Simulation summary

Calculations on a neutral V vacancy in a sheet of VCdI4 (36-atom cell, from the pure elements) with r²SCAN+D3(BJ)-ATM (remark: doubtful: it includes the strain energy of another functional's geometry) yield a defect formation energy of 2.40 eV. Calculations on the neutral As vacancy (VAs) (site 2 of 5) in Ga₆As₅Sb (P3m1) (36-atom supercell, elemental reference states) with r²SCAN+D4 (remark: doubtful: it includes the strain energy of another functional's geometry) yield a defect formation energy of 3.69 eV. Calculations on neutral antisite W on the Mo sublattice (WMo) (site 2 of 2) in TaWMo₂S₈ (Pm) (24-atom supercell, elemental reference states) with PET-OMAD-S (machine-learned potential) (remark: doubtful: it includes the strain energy of another functional's geometry) yield a defect formation energy of 0.20 eV. Calculations on the neutral N vacancy (VN) (site 1 of 2) in Hf₅Al₂N₃ (R3̄m) (40-atom supercell, elemental reference states) with r²SCAN+SOC (remark: doubtful: it includes the strain energy of another functional's geometry) yield a defect formation energy of 4.71 eV.